With r2SCAN-D4/SMD//B3LYP-D4 with no outer waters and a literature proton hydration energy, we obtain for the aqueous half-reaction [VF5(OH)]⁻ + e⁻ ⇌ [VF5(OH)]²⁻ (remark: the same calculation in ωB97M-V/SMD missed its lab check; the method's mean absolute error on like measurements is 0.26 V) a standard reduction potential E° versus the standard hydrogen electrode of 0.59 V.
With PBE0-D3(BJ)/SMD//B3LYP-D4 with 12 explicit outer waters, we obtain for the aqueous half-reaction [CuF2(H2O)4]⁺ + e⁻ ⇌ [CuF2(H2O)4] (remark: the method's mean absolute error on like measurements is 0.19 V; a species often fell apart among outer waters; a structure keeps a stray imaginary mode) a standard reduction potential E° versus the standard hydrogen electrode of 2.44 V.
Calculations on the aqueous half-reaction [TiF5(H2O)]⁻ + e⁻ ⇌ [TiF5(H2O)]²⁻ with PBE0-D3(BJ)/SMD//B3LYP-D4 with 12 explicit outer waters (remark: the method's mean absolute error on like measurements is 0.19 V) yield a standard reduction potential E° versus the standard hydrogen electrode of -0.60 V.
Calculations on the aqueous-phase redox equilibrium [GeF2(OH)3]⁻ + 2 e⁻ + 2 H⁺ ⇌ [GeF2(OH)]⁻ + 2 H2O with r2SCAN-D4/SMD//B3LYP-D4 with 12 explicit outer waters (remark: the method's mean absolute error on like measurements is 0.30 V) yield a standard reduction potential E° versus the standard hydrogen electrode of -0.26 V.